Computed values

compound; symmetry; case; method; remark; result
CoPt2Cu4; Immm; (100) surface, 6.7 Å film; r2SCAN+rVV10; -; "density of states within about 0.2 eV of the Fermi level 0.444 states/eV per atom; spin polarisation near the Fermi level -34.38 %; largest spin moment on one atom 2.256 μB"
MoCo3Al2 intermetallic; P4/mmm; (110) facet, 9.7 Å thick film; r2SCAN; -; density of states within about 0.2 eV of the Fermi level 0.697 states/eV per atom
ZrIrCoZn intermetallic; F-43m; (110) facet, 10.8 Å thick film; HSE06; -; density of states within about 0.2 eV of the Fermi level 0.499 states/eV per atom
V3Mo2Cr4 intermetallic; P-3m1; (10-10) facet, 10.8 Å thick film; HSE06; -; density of states within about 0.2 eV of the Fermi level 0.509 states/eV per atom
hafnium gallium carbide (Hf10Ga6C); P-31m; (10-11) facet, 8.7 Å thick film; HISS; -; density of states within about 0.2 eV of the Fermi level 0.587 states/eV per atom
(100) WTiSiGe3 surface; C2; 6.3 Å thick film; MGGAC; -; density of states within about 0.2 eV of the Fermi level 0.562 states/eV per atom
La5Ag3 intermetallic; P4/mmm; (110) facet, 8.0 Å thick film; PBEsol; -; density of states within about 0.2 eV of the Fermi level 1.137 states/eV per atom
AuF2; Cmce; sheet, 1 layer; r2SCAN+D4; -; density of states within about 0.2 eV of the Fermi level 0.605 states/eV per atom
Ga4N2PAs; Cm; -; r2SCAN; -; density of states within about 0.2 eV of the Fermi level 0.086 states/eV per atom
FeB2; -; (10-10) film, about 10 Å thick; LDA; -; "density of states within about 0.2 eV of the Fermi level 0.417 states/eV per atom; spin polarisation near the Fermi level -7.01 %; largest spin moment on one atom 0.574 μB"
barium iridium oxide (Ba6IrO2); C2/m; -; PBEsol; -; "density of states within about 0.2 eV of the Fermi level 0.702 states/eV per atom; shear modulus (Hill average) 6.59 GPa; Young's modulus (Hill average) 16.66 GPa; Poisson's ratio (Hill average) 0.265; longitudinal speed of sound in a polycrystal 2.116 km/s; transverse speed of sound in a polycrystal 1.196 km/s"
barium nickel ruthenium germanide (BaNiRuGe2); I-4m2; (100) facet, 8.1 Å thick film; PBEsol; -; density of states within about 0.2 eV of the Fermi level 0.590 states/eV per atom
Ir8Pt intermetallic; I4/mmm; (100) facet, 12.2 Å thick film; PBEsol; -; density of states within about 0.2 eV of the Fermi level 1.276 states/eV per atom
TiGa intermetallic; I41/amd; (001) facet, 14.4 Å thick film; SCAN+rVV10; -; density of states within about 0.2 eV of the Fermi level 0.589 states/eV per atom
ScGe; Pnma; (001) surface, 10.8 Å film; MVS; -; density of states within about 0.2 eV of the Fermi level 0.617 states/eV per atom
NbRhPtCu intermetallic; I-4m2; -; r2SCAN; -; "density of states within about 0.2 eV of the Fermi level 0.407 states/eV per atom; mean Fermi velocity 5.815 10⁵ m/s"
MnFe4Ni intermetallic; Amm2; (010) facet, 8.5 Å thick film; PBEsol; -; "density of states within about 0.2 eV of the Fermi level 1.394 states/eV per atom; spin polarisation near the Fermi level -11.54 %; largest spin moment on one atom 3.779 μB"
LaIr2In2; I4/mmm; -; BEEF-vdW; -; density of states within about 0.2 eV of the Fermi level 0.773 states/eV per atom
ZrMnP; Pnma; (010) surface, 3.6 Å film; PBEsol; -; "density of states within about 0.2 eV of the Fermi level 0.870 states/eV per atom; spin polarisation near the Fermi level -34.98 %; largest spin moment on one atom 2.269 μB"
V4Pt intermetallic; R-3m; -; PBEsol; -; density of states within about 0.2 eV of the Fermi level 1.013 states/eV per atom
Ti2Nb2CN3; P4/mmm; -; r2SCAN; -; density of states within about 0.2 eV of the Fermi level 0.417 states/eV per atom
tantalum niobium chromium nitride (Ta2Nb2CrN5); I4mm; (110) facet, 6.5 Å thick film; BEEF-vdW; "not the ground state; doubtful"; density of states within about 0.2 eV of the Fermi level 0.442 states/eV per atom
Ru4Ni intermetallic; Immm; (001) facet, 19.6 Å thick film; LDA; -; density of states within about 0.2 eV of the Fermi level 1.068 states/eV per atom
V2Se3; C2/m; -; rev-vdW-DF2; -; density of states within about 0.2 eV of the Fermi level 0.415 states/eV per atom
HfZrAg intermetallic; P4/mmm; (110) facet, 9.0 Å thick film; PBEsol; -; density of states within about 0.2 eV of the Fermi level 1.289 states/eV per atom
NiCuAl2 intermetallic; P4/mmm; (110) facet, 8.2 Å thick film; LDA (VWN); -; density of states within about 0.2 eV of the Fermi level 0.358 states/eV per atom
Sc2Co2Zn; -; (100) film, about 10 Å thick (on the ordered crystal's own axes), with Ni for the outermost Co; r2SCAN; -; density of states within about 0.2 eV of the Fermi level 0.723 states/eV per atom
FePt2Ni6; C2/m; (001) surface, 21.6 Å film; AM05; -; "density of states within about 0.2 eV of the Fermi level 1.273 states/eV per atom; spin polarisation near the Fermi level -60.01 %; largest spin moment on one atom 2.895 μB"
niobium indium sulfide (NbInS2); P-6m2; -; HSE06; -; "density of states within about 0.2 eV of the Fermi level 0.280 states/eV per atom; mean Fermi velocity 4.980 10⁵ m/s"
yttrium bismuth selenide (Y5Bi4Se); I4/m; (110) facet, 6.9 Å thick film; r2SCAN; -; density of states within about 0.2 eV of the Fermi level 0.425 states/eV per atom
La3Rh4Ga2; C2/m; (010) surface, 6.3 Å film; PBEsol; -; density of states within about 0.2 eV of the Fermi level 0.531 states/eV per atom
Ta3NbV intermetallic; C2/m; (100) facet, 19.8 Å thick film; HSE12s; -; density of states within about 0.2 eV of the Fermi level 1.146 states/eV per atom